Task: estimate the HSE06 result for Cu2CdGeTeS3 (Cm).
Answer: net moment 0.00 μB/atom

Q: What does r2SCAN give for HgSi29N40 (Pm)?
A: The net moment is 0.00 μB/atom.

Task: estimate the HSE06 result for Li2SiS3 (#36).
Answer: net moment 0.00 μB/atom

Q: What does r2SCAN give for CuCoZr4 (#124) (remark: the magnetic order is undecided)?
A: The net moment is 0.00 μB/atom.

Task: estimate the r2SCAN result for Sn3Ce (#221) (remark: the magnetic order is undecided).
Answer: net moment 0.26 μB/atom

Q: What does r2SCAN+rVV10 give for LiNbO3-type ZnGeO3 (#161)?
A: The net moment is 0.00 μB/atom.

Task: estimate the r2SCAN result for V4NaO8 (#8).
Answer: net moment 0.38 μB/atom

Q: What does r2SCAN give for Fe2NaAs2 (#139)?
A: The net moment is 0.00 μB/atom.

Task: estimate the r2SCAN result for Zn4NiCe (#187).
Answer: net moment 0.00 μB/atom

Task: estimate the r2SCAN result for InBaAs (#62).
Answer: net moment 0.00 μB/atom

Q: What does r2SCAN+rVV10 give for LaI4 (P-1)?
A: The net moment is 0.00 μB/atom.

Task: estimate the r2SCAN+D4 result for CuC3N3H4Br (#2).
Answer: net moment 0.00 μB/atom